First-principles data

Sc adatom on free-standing 1H-WSe₂ monolayer with a WSe_3 vacancy cut from the upper face, one W removed with three of its Se neighbours | RPBE on r2SCAN+rVV10 geometries (remark: not checked against measurements; leaving the opening costs more) | top-to-bottom penetration barrier (E_b) from the as-landed adsorbed state: 0.44 eV | E_a for penetration of the sheet from below, from the landing site: 0.08 eV
single Sc atom on free-standing graphene with a divacancy, 4 rim atoms replaced by N and O in turn | HSE06+rVV10 on r2SCAN+rVV10 geometries (remark: not checked against measurements; leaving the opening costs more) | energy barrier for passing through the monolayer from the landing site: 0.71 eV
one O atom on free-standing monolayer h-BN with a single B vacancy whose 3 rim atoms are replaced by O | r2SCAN+rVV10 (remark: r2SCAN+rVV10 missed the one such barrier measured; bonds of the sheet break open; changing places with one of the sheet's atoms may be far easier) | energy barrier for passing through the sheet from the landing site: 1.19 eV | transition-state energy for permeation relative to the free atom: -0.51 eV | through-sheet TS energy relative to ½ O₂: 2.29 eV | penetration TS energy referenced to an adatom on the defect-free sheet: 1.03 eV
one Cd atom on free-standing monolayer 1T-ZrS2 with two S vacancies, one in each face and as close as they can be | RPBE on r2SCAN+rVV10 geometries (remark: not checked against measurements; the empty opening is metastable) | energy barrier for passing through the monolayer from the landing site: 1.86 eV
lone hafnium adatom on suspended monolayer graphene with a subnanometre one-ring pore (six C atoms removed) whose 6 edge atoms are each capped by one fluorine atom | rev-vdW-DF2 on r2SCAN+rVV10 geometries (remark: not checked against measurements; a trap on the path costs more to leave) | energy barrier for passing through the monolayer from the landing site: 0.21 eV
one Sr atom on suspended single-layer h-BN with a 21.8° tilt GB made of 5-7 rings, N-N bonded | HSE06+rVV10 on r2SCAN+rVV10 geometries (remark: not checked against measurements) | top-to-bottom penetration barrier (E_b) from the as-landed adsorbed state: 4.70 eV | E_a for penetration of the sheet from below, from the landing site: 5.41 eV
single Ga atom on free-standing monolayer 1H-MoS₂ doped with O at both S sites of one column | rev-vdW-DF2 on r2SCAN+rVV10 geometries (remark: not checked against measurements) | energy barrier for passing through the monolayer from the landing site: 5.03 eV
W single atom on pristine 2D hexagonal bilayer SiO₂, free-standing | r2SCAN+rVV10 (remark: not checked against measurements; the top is a crossing of two electronic states; a lower site may be missing; a trap on the path costs more to leave; assumes that the spin changes freely) | energy barrier for passing through the monolayer from the landing site: 1.25 eV
one Nb atom on free-standing monolayer h-BN with a 21.8° tilt boundary of pentagons and heptagons, with N-N bonds | r2SCAN+rVV10 (remark: not checked against measurements; a trap on the path costs more to leave; from below, a trap on the path costs more to leave; the highest hop lies on one face, not in the crossing) | top-to-bottom penetration barrier (E_b) from the as-landed adsorbed state: 0.92 eV | E_a for penetration of the sheet from below, from the landing site: 0.92 eV
one Cl atom on free-standing monolayer 1H-MoS₂ with O in place of one S of the upper face | rev-vdW-DF2 on r2SCAN+rVV10 geometries (remark: r2SCAN+rVV10 missed the one such barrier measured; bonds of the sheet break open; new bonds form within the sheet; the atom probably desorbs more easily than it passes; partly strain, at r2SCAN+rVV10's lattice constant) | barrier for passage through the layer for an atom arriving from above, measured from where it lands: 6.95 eV | bottom-to-top penetration barrier from the landing site: 6.94 eV
one V atom on free-standing monolayer 1H-MoSe2 with O in place of one Se of the upper face | RPBE on r2SCAN+rVV10 geometries (remark: not checked against measurements; a trap on the path costs more to leave; assumes that the spin changes freely) | top-to-bottom penetration barrier (E_b) from the as-landed adsorbed state: 1.60 eV | E_a for penetration of the sheet from below, from the landing site: 1.34 eV
one H atom on free-standing pristine monolayer 1H-WS2 | rev-vdW-DF2 on r2SCAN+rVV10 geometries (remark: r2SCAN+rVV10 missed the one such barrier measured; bonds of the sheet break open; the atom probably desorbs more easily than it passes; partly strain, at r2SCAN+rVV10's lattice constant) | energy barrier for passing through the sheet from the landing site: 0.90 eV
isolated Pt atom on suspended defect-free single-layer 2H-WSe₂, strained 6% biaxially in tension | rev-vdW-DF2 on r2SCAN+rVV10 geometries (remark: not checked against measurements; a trap on the path costs more to leave) | energy barrier for passing through the monolayer from the landing site: 0.98 eV